Computed values

Compound, Space group, Case, Theory, Remark, Calculated VBM–CBM gap [eV], experiment
hexagonal Sn (tin), #194, "(0001) surface, 23.0 Å film, hydrogen-capped", PBE, -, 0.00, bulk Sn (α (gray tin)): band gap 0.0 eV
HfTiO4, P4/nbm, -, WC, -, 2.92, "HfTiO4 (orthorhombic, Pbcn): optical gap 3.42 eV (film, annealed, indirect allowed transition, XPS Hf:Ti 0.38:0.62, optical absorption)"
SnGeO4, Pmn21, "(100) surface, 4.6 Å film", PBE, doubtful: the gap is so narrow that the bands may be crossed or inverted, 0.13, -
orthorhombic InI (indium(I) iodide), #63, -, rev-vdW-DF2, -, 1.24, -